Relaxed structures from a DFT study of CH3CH(CH3)OH adsorbed on Ru(0001) precovered with 11.8 F per nm²

They can include metastable forms and reference structures, such as a clean host or a free molecule. Learned potentials proposed many of the starting structures, and made any amorphous part.

A slab (C3F12H8ORu64), relaxed in rev-vdW-DF2 with the first 32 atoms held:
88
Lattice="10.8425 0 0 -5.4212 9.3898 0 0 0 25" pbc="T T F"
Ru 0 1.565 6
Ru 2.711 1.565 6
Ru 5.421 1.565 6
Ru 8.132 1.565 6
Ru -1.355 3.912 6
Ru 1.355 3.912 6
Ru 4.066 3.912 6
Ru 6.777 3.912 6
Ru -2.711 6.26 6
Ru 0 6.26 6
Ru 2.711 6.26 6
Ru 5.421 6.26 6
Ru -4.066 8.607 6
Ru -1.355 8.607 6
Ru 1.355 8.607 6
Ru 4.066 8.607 6
Ru 1.355 0.783 8.138
Ru 4.066 0.783 8.138
Ru 6.777 0.783 8.138
Ru 9.487 0.783 8.138
Ru 0 3.13 8.138
Ru 2.711 3.13 8.138
Ru 5.421 3.13 8.138
Ru 8.132 3.13 8.138
Ru -1.355 5.477 8.138
Ru 1.355 5.477 8.138
Ru 4.066 5.477 8.138
Ru 6.777 5.477 8.138
Ru -2.711 7.825 8.138
Ru 0 7.825 8.138
Ru 2.711 7.825 8.138
Ru 5.421 7.825 8.138
Ru 0 1.57 10.277
Ru 2.712 1.563 10.273
Ru 5.422 1.563 10.275
Ru 8.136 1.565 10.269
Ru -1.348 3.906 10.283
Ru 1.35 3.906 10.299
Ru 4.069 3.909 10.278
Ru 6.778 3.911 10.292
Ru -2.71 6.261 10.275
Ru -0.001 6.26 10.274
Ru 2.709 6.259 10.273
Ru 5.427 6.263 10.282
Ru -4.065 8.61 10.273
Ru -1.354 8.608 10.277
Ru 1.351 8.61 10.275
Ru 4.067 8.615 10.289
Ru 1.351 0.787 12.326
Ru 4.064 0.834 12.325
Ru 6.784 0.782 12.33
Ru 9.485 0.78 12.335
Ru 2.709 3.119 12.315
Ru 5.417 3.13 12.336
Ru 8.13 3.124 12.324
Ru -1.362 5.476 12.321
Ru 1.339 5.49 12.32
Ru 4.05 5.481 12.319
Ru 6.772 5.472 12.331
Ru -2.76 7.801 12.322
Ru 0.051 7.791 12.336
Ru 2.707 7.824 12.314
Ru 5.426 7.824 12.333
Ru -0.002 3.138 12.382
F -1.343 8.606 13.818
F 4.094 2.216 13.95
F 5.662 4.566 13.946
F 2.686 4.661 13.923
F -3.977 7.124 13.938
F 4.053 7.203 13.924
F 1.183 7.028 13.966
F 1.471 0.647 14.22
F 9.47 0.645 14.229
F 6.651 0.701 14.221
F -1.42 5.671 14.223
F 8.111 3.136 14.27
O -0.189 3.103 14.465
H -1.179 3.016 14.616
H 0.759 4.751 15.335
H 2.322 2.754 15.434
C 0.407 3.768 15.677
C 1.545 2.915 16.188
H -1.527 4.548 16.305
H 1.176 1.937 16.526
C -0.713 3.924 16.689
H -1.108 2.939 16.983
H 2.01 3.436 17.038
H -0.302 4.406 17.588

A slab (C3F12H8ORu64), relaxed in rev-vdW-DF2 with the first 32 atoms held:
88
Lattice="10.8425 0 0 -5.4212 9.3898 0 0 0 25" pbc="T T F"
Ru 0 1.565 6
Ru 2.711 1.565 6
Ru 5.421 1.565 6
Ru 8.132 1.565 6
Ru -1.355 3.912 6
Ru 1.355 3.912 6
Ru 4.066 3.912 6
Ru 6.777 3.912 6
Ru -2.711 6.26 6
Ru 0 6.26 6
Ru 2.711 6.26 6
Ru 5.421 6.26 6
Ru -4.066 8.607 6
Ru -1.355 8.607 6
Ru 1.355 8.607 6
Ru 4.066 8.607 6
Ru 1.355 0.783 8.138
Ru 4.066 0.783 8.138
Ru 6.777 0.783 8.138
Ru 9.487 0.783 8.138
Ru 0 3.13 8.138
Ru 2.711 3.13 8.138
Ru 5.421 3.13 8.138
Ru 8.132 3.13 8.138
Ru -1.355 5.477 8.138
Ru 1.355 5.477 8.138
Ru 4.066 5.477 8.138
Ru 6.777 5.477 8.138
Ru -2.711 7.825 8.138
Ru 0 7.825 8.138
Ru 2.711 7.825 8.138
Ru 5.421 7.825 8.138
Ru 0.001 1.565 10.276
Ru 2.714 1.564 10.283
Ru 5.421 1.565 10.274
Ru 8.133 1.567 10.272
Ru -1.357 3.912 10.274
Ru 1.357 3.92 10.296
Ru 4.068 3.911 10.272
Ru 6.778 3.911 10.273
Ru -2.709 6.254 10.275
Ru 0.007 6.259 10.268
Ru 2.707 6.264 10.279
Ru 5.424 6.258 10.272
Ru -4.067 8.605 10.28
Ru -1.35 8.603 10.293
Ru 1.361 8.596 10.282
Ru 4.061 8.597 10.3
Ru 1.348 0.781 12.336
Ru 4.071 0.785 12.327
Ru 6.776 0.779 12.311
Ru 9.482 0.788 12.313
Ru -0.008 3.129 12.324
Ru 2.719 3.13 12.328
Ru 5.379 3.101 12.323
Ru 8.182 3.095 12.336
Ru -1.349 5.479 12.328
Ru 1.354 5.482 12.343
Ru 4.067 5.474 12.319
Ru 6.775 5.522 12.321
Ru -2.715 7.818 12.32
Ru -0.003 7.822 12.333
Ru 5.421 7.809 12.324
Ru 2.709 7.818 12.382
F 6.797 3.887 13.824
F 4.193 2.39 13.945
F 1.357 2.508 13.924
F 6.762 6.907 13.947
F -2.594 9.32 13.918
F 5.334 9.351 13.919
F 9.356 2.397 13.957
F 1.328 5.321 14.238
F 4.252 5.314 14.217
F -1.489 5.407 14.22
F -0.161 7.914 14.226
F 6.813 0.883 14.27
O 2.703 8.117 14.453
H 2.155 8.943 14.621
H 2.849 6.33 15.489
H 5.074 7.434 15.616
C 2.905 7.388 15.756
H 0.794 7.475 16.252
C 4.273 7.746 16.296
H 4.359 8.827 16.484
C 1.761 7.775 16.671
H 1.756 8.859 16.869
H 4.417 7.214 17.248
H 1.901 7.26 17.633

A slab (C3F12H8ORu64), relaxed in rev-vdW-DF2 with the first 32 atoms held:
88
Lattice="10.8425 0 0 -5.4212 9.3898 0 0 0 25" pbc="T T F"
Ru 0 1.565 6
Ru 2.711 1.565 6
Ru 5.421 1.565 6
Ru 8.132 1.565 6
Ru -1.355 3.912 6
Ru 1.355 3.912 6
Ru 4.066 3.912 6
Ru 6.777 3.912 6
Ru -2.711 6.26 6
Ru 0 6.26 6
Ru 2.711 6.26 6
Ru 5.421 6.26 6
Ru -4.066 8.607 6
Ru -1.355 8.607 6
Ru 1.355 8.607 6
Ru 4.066 8.607 6
Ru 1.355 0.783 8.138
Ru 4.066 0.783 8.138
Ru 6.777 0.783 8.138
Ru 9.487 0.783 8.138
Ru 0 3.13 8.138
Ru 2.711 3.13 8.138
Ru 5.421 3.13 8.138
Ru 8.132 3.13 8.138
Ru -1.355 5.477 8.138
Ru 1.355 5.477 8.138
Ru 4.066 5.477 8.138
Ru 6.777 5.477 8.138
Ru -2.711 7.825 8.138
Ru 0 7.825 8.138
Ru 2.711 7.825 8.138
Ru 5.421 7.825 8.138
Ru 0 1.57 10.277
Ru 2.712 1.563 10.273
Ru 5.422 1.563 10.275
Ru 8.136 1.565 10.269
Ru -1.348 3.906 10.283
Ru 1.35 3.906 10.299
Ru 4.07 3.909 10.278
Ru 6.779 3.911 10.292
Ru -2.709 6.26 10.275
Ru 0 6.26 10.274
Ru 2.71 6.259 10.273
Ru 5.427 6.263 10.281
Ru -4.064 8.61 10.273
Ru -1.354 8.608 10.278
Ru 1.352 8.61 10.275
Ru 4.067 8.615 10.289
Ru 1.351 0.787 12.326
Ru 4.064 0.835 12.325
Ru 6.784 0.782 12.33
Ru 9.486 0.78 12.335
Ru 2.71 3.119 12.315
Ru 5.417 3.13 12.337
Ru 8.131 3.124 12.325
Ru -1.361 5.476 12.322
Ru 1.34 5.491 12.32
Ru 4.05 5.481 12.319
Ru 6.773 5.473 12.331
Ru -2.76 7.8 12.322
Ru 0.051 7.791 12.335
Ru 2.707 7.824 12.314
Ru 5.427 7.824 12.333
Ru 0 3.138 12.382
F -1.342 8.605 13.818
F 5.664 4.564 13.947
F 2.689 4.662 13.922
F -3.976 7.122 13.939
F 4.054 7.204 13.923
F 4.098 2.215 13.95
F 1.184 7.028 13.966
F 1.472 0.646 14.22
F 9.471 0.644 14.229
F 6.652 0.701 14.221
F -1.417 5.671 14.223
F 8.115 3.137 14.271
O -0.183 3.103 14.465
H -1.173 3.018 14.617
H 0.766 4.753 15.332
H 2.331 2.757 15.429
C 0.416 3.77 15.675
C 1.556 2.917 16.184
H -1.517 4.55 16.307
H 1.188 1.939 16.523
C -0.701 3.925 16.69
H -1.096 2.94 16.984
H 2.022 3.439 17.034
H -0.289 4.407 17.587

A slab (C3F12H8ORu64), relaxed in rev-vdW-DF2 with the first 32 atoms held:
88
Lattice="10.8425 0 0 -5.4212 9.3898 0 0 0 25" pbc="T T F"
Ru 0 1.565 6
Ru 2.711 1.565 6
Ru 5.421 1.565 6
Ru 8.132 1.565 6
Ru -1.355 3.912 6
Ru 1.355 3.912 6
Ru 4.066 3.912 6
Ru 6.777 3.912 6
Ru -2.711 6.26 6
Ru 0 6.26 6
Ru 2.711 6.26 6
Ru 5.421 6.26 6
Ru -4.066 8.607 6
Ru -1.355 8.607 6
Ru 1.355 8.607 6
Ru 4.066 8.607 6
Ru 1.355 0.783 8.138
Ru 4.066 0.783 8.138
Ru 6.777 0.783 8.138
Ru 9.487 0.783 8.138
Ru 0 3.13 8.138
Ru 2.711 3.13 8.138
Ru 5.421 3.13 8.138
Ru 8.132 3.13 8.138
Ru -1.355 5.477 8.138
Ru 1.355 5.477 8.138
Ru 4.066 5.477 8.138
Ru 6.777 5.477 8.138
Ru -2.711 7.825 8.138
Ru 0 7.825 8.138
Ru 2.711 7.825 8.138
Ru 5.421 7.825 8.138
Ru 0.001 1.565 10.286
Ru 2.713 1.562 10.279
Ru 5.421 1.56 10.282
Ru 8.133 1.555 10.275
Ru -1.347 3.907 10.295
Ru 1.356 3.916 10.284
Ru 4.06 3.916 10.281
Ru 6.77 3.908 10.282
Ru -2.71 6.269 10.274
Ru 0.012 6.263 10.276
Ru 2.709 6.265 10.291
Ru 5.407 6.265 10.277
Ru -4.069 8.613 10.279
Ru -1.353 8.613 10.281
Ru 1.357 8.607 10.287
Ru 4.061 8.607 10.289
Ru 1.354 0.779 12.328
Ru 6.765 0.804 12.33
Ru 9.489 0.813 12.347
Ru 2.708 3.122 12.322
Ru 5.412 3.146 12.332
Ru 8.116 3.136 12.311
Ru -1.376 5.495 12.305
Ru 6.781 5.489 12.298
Ru -2.719 7.835 12.322
Ru -0.029 7.823 12.327
Ru 2.714 7.827 12.326
Ru 5.449 7.816 12.335
Ru 4.078 0.778 12.354
Ru 0.002 3.142 12.367
Ru 1.324 5.451 12.363
Ru 4.091 5.452 12.354
F 8.122 0.019 13.922
F 6.657 2.261 13.937
F -2.684 4.685 13.916
F 1.338 7.024 13.918
F 4.073 7.023 13.916
F -1.327 7.175 13.946
F -1.085 2.187 13.963
F 0.402 4.475 13.996
F 5.102 4.508 13.983
F -4.072 7.275 13.957
F 1.246 0.714 14.236
F 2.746 3.112 14.285
O 4.053 0.973 14.424
H 3.467 1.764 14.649
H -0.173 8.922 15.276
C 4.531 0.276 15.652
H -2.588 8.301 15.657
H 6.077 1.762 16.032
C -2.073 8.998 16.326
C 5.218 1.303 16.533
H 2.628 0.361 16.677
H 4.511 2.093 16.831
H -1.707 8.435 17.198
H 5.569 0.803 17.447
